* Y₂MgGa₂ (space group P4/mbm, tetragonal): DFT (PBE) density 4.83 g/cm³, energy above competing phases 8 meV/atom, cohesive energy 3.60 eV/atom, states at Fermi level 0.66 per eV per atom
* Ca2MgCuSb4 (space group P-4m2): DFT (PBEsol) magnetic moment 0.00 μB per atom
* Ba₂GaSbO₆ (space group Fm3̄m, cubic): r2SCAN meta-GGA electron effective mass 0.19 electron masses
* RaIF (space group P4/nmm, tetragonal): r2SCAN+rVV10 magnetic moment 0.00 μB per atom
* Na₃SrNiGe (space group P4/nmm, tetragonal): r2SCAN meta-GGA formation energy -0.25 eV per atom
* Rb3Na5Ti4O12 (space group Cm): r2SCAN+rVV10 formation energy -2.69 eV per atom
* Cs3Ag3As2 (space group R-3m): HSE06 hybrid DFT computed least direct gap 2.11 eV
* MnRhBe₂ (space group Fm3̄m, cubic): phonons alone in PBEsol, with the spins held in order, at 300 K phonon-limited mean free path of electrons at 300 K 21.3 nm, phonon-limited resistivity at 300 K 5.90 μΩ cm
* Ra₂PbO₄ (space group I4/mmm, tetragonal): a calculation of effective masses (r2SCAN on HSE06's structure, without spin-orbit coupling) mean hole mass 1.65 mₑ, density-of-states mass of the electrons 0.39 mₑ, electron mass in the lightest direction 0.34 mₑ, electron mass in the heaviest direction 0.45 mₑ, electrons' distance to the next band at their edge 3.10 eV, density-of-states mass of the holes 4.69 mₑ
* CaRh₄Si₆ (space group P6̄m2, hexagonal): r2SCAN meta-GGA volume 14.8 Å³ per atom
* Sc2Tc3Ru (space group R-3m): DFT (PBEsol) logarithmic mean energy of the phonons that couple 16.1 meV, London penetration depth without defects 54 nm, coherence length without defects 32 nm, spread of the superconducting gap over the Fermi surface 57 %, product of λ and the phonons' mean square energy 293 meV²
* CsPd₅SbS₂ (space group P4/mmm, tetragonal): DFT (PBEsol) spin polarisation of the current, negative for the minority spin 0.0 %, difference between the highest and the lowest plasma frequency 3.36 eV
* Ca₃GeN₃ (space group R3̄, rhombohedral): HSE06 hybrid DFT formation energy -0.81 eV per atom
* ZrRuSb (space group F-43m), compare: mixture: LDA against the same mixture energy in LDA above the mixture of its competing phases 81 meV per atom
* LiNb₂B₂ (space group P4/mbm, tetragonal): isotropic Eliashberg theory in PBEsol superconducting temperature by isotropic Eliashberg theory 2.9 K
* Sn3S2Cl2 (space group R-3m): r2SCAN+rVV10 computed Kane energy of the transition across the least direct gap 0.34 eV, computed height of the onset of absorption above the band gap 0.49 eV